Calculated properties

DFT (r2SCAN) run on lanthanum yttrium indium nitride LaY2InN (space group P4/mmm) finished: formation energy per atom = -1.1 eV/atom
r²SCAN+U run on V3Mo(PO4)6 (space group P1) finished: formation energy per atom = -2.4 eV/atom
DFT (r2SCAN) run on barium silver silicide BaAgSi (space group Immm) finished: formation energy per atom = -0.4 eV/atom
DFT (r2SCAN) run on lithium calcium plutonium fluoride LiCaPuF8 (space group C2) finished: formation energy per atom = -3.6 eV/atom
r²SCAN+rVV10 run on C12H14AgF6N6P (space group C2/c) finished: formation energy per atom = -0.5 eV/atom
DFT (r2SCAN) run on BaAg2Sn2 (space group P4/nmm) finished: formation energy per atom = -0.4 eV/atom
r²SCAN+rVV10 run on copper magnesium chloride CuMgCl4 (space group P2_1/c) finished: formation energy per atom = -1.5 eV/atom
DFT (r2SCAN) run on sodium silver copper fluoride NaAgCuF5 (space group C2/c) finished: formation energy per atom = -1.9 eV/atom
DFT (r2SCAN) run on CeZn3 intermetallic (space group Pnma) finished: formation energy per atom = -0.3 eV/atom
DFT (r2SCAN) run on potassium palladium arsenide K2Pd3As (space group R-3m) finished: formation energy per atom = -0.3 eV/atom
r²SCAN+rVV10 run on AlH2Cl3 (space group Cmcm) finished: formation energy per atom = -1.2 eV/atom
r²SCAN+rVV10 run on cesium calcium cerium selenide Cs2CaCe2Se6 (space group C2/m) finished: formation energy per atom = -1.9 eV/atom
DFT (r2SCAN) run on La2Mg4PtAu intermetallic (space group Amm2) finished: formation energy per atom = -0.7 eV/atom
DFT (r2SCAN) run on GdPt2Si (space group Pnma) finished: formation energy per atom = -1.2 eV/atom
r²SCAN+U run on cesium sodium manganese oxide CsNa2MnO4 (space group I-42m) finished: formation energy per atom = -1.8 eV/atom
r²SCAN+rVV10 run on cadmium tin antimonide CdSnSb2 (space group I-42d) finished: formation energy per atom = -0.1 eV/atom
r²SCAN+rVV10 run on potassium calcium dysprosium chloride KCaDyCl6 (space group P-31c) finished: formation energy per atom = -2.7 eV/atom
DFT (r2SCAN) run on Sc5Zn2Sn intermetallic (space group I4/mcm) finished: formation energy per atom = -0.5 eV/atom
DFT (r2SCAN) run on Cu4Au3Ga (space group Immm) finished: formation energy per atom = -0.1 eV/atom
DFT (r2SCAN) run on TiTaCrMn (space group F-43m) finished: formation energy per atom = 0.0 eV/atom
r²SCAN+rVV10 run on Cu2MnSnTeSe3 (space group Cm) finished: formation energy per atom = -0.4 eV/atom
DFT (r2SCAN) run on lithium yttrium bismuth sulfide Li4Y3BiS8 (space group R-3m) finished: formation energy per atom = -1.8 eV/atom
DFT (r2SCAN) run on Lu2PoO2 (space group I4/mmm) finished: formation energy per atom = -3.0 eV/atom
r²SCAN+U run on Cu2Mn3Cr(PO4)6 (space group P1) finished: formation energy per atom = -2.1 eV/atom